## (Zn, Si) co-doped layered hexagonal AlN with 16.7% Zn and 16.7% Si on the cation sites, layers held flat, pinned to the wurtzite polymorph's (0001) surface mesh, biaxial in-plane strain of 0%, cation disorder from a single Al$_{32}$Zn$_{8}$Si$_{8}$N$_{48}$ SQS
r²SCAN+rVV10 results
effective number of nearest neighbors of Al: 3.4
average bond length of Al: 1.818 Å
effective number of nearest neighbors of Zn: 3.4
average bond length of Zn: 1.917 Å
effective number of nearest neighbors of Si: 3.3
average bond length of Si: 1.706 Å

## tetragonal P42/nmc ZrO$_{2}$ co-doped with Al on 3.12% of cation sites and H on 1.56% of anion sites, fully relaxed, single Zr$_{31}$AlO$_{63}$H SQS
r²SCAN+rVV10 results
effective number of nearest neighbors of Al: 4.0
average bond length of Al: 1.829 Å
effective number of nearest neighbors of Zr: 6.7
average bond length of Zr: 2.151 Å
effective number of nearest neighbors of O: 3.2
average bond length of O: 2.136 Å